First-principles data

Formula; Symmetry; Functional; Electron effective mass [electron masses]
LiGeBr₃; R3c; r2SCAN+rVV10; 0.98
Cs3Mn2GeCl9; Amm2; r2SCAN+rVV10; 0.64
Mn₂SnS₃; P3̄m1; r2SCAN+rVV10; 1.15
Cu₂GaBSe₄; I4̄; r2SCAN meta-GGA; 0.15
Sr₄PbSn; P2₁/m; r2SCAN+rVV10; 0.25
AgBiBr₄; Imma; r2SCAN+rVV10; 0.57
KAgY₂S₄; R3̄m; r2SCAN meta-GGA; 0.85
Ba₂HfSnO₆; Fm3̄m; r2SCAN meta-GGA; 0.39
Be4P2Te; I-4m2; r2SCAN meta-GGA; 0.32
InTeI; R3m; r2SCAN+rVV10; 0.25
ordered Mg₀.₇₅Zn₀.₂₅O; I4/mmm; r2SCAN meta-GGA; 0.34
AgCuI₂; I4̄2d; r2SCAN+D4; 0.20
rhombohedral Cr2S3; R-3; r2SCAN+rVV10; 1.03
InSiTe3; R-3; r2SCAN+rVV10; 0.40
3R-Lu₂CCl₂; -; r2SCAN+rVV10; 0.51
Sr₂CaMgSn₂; P4₂/nmc; r2SCAN+rVV10; 0.40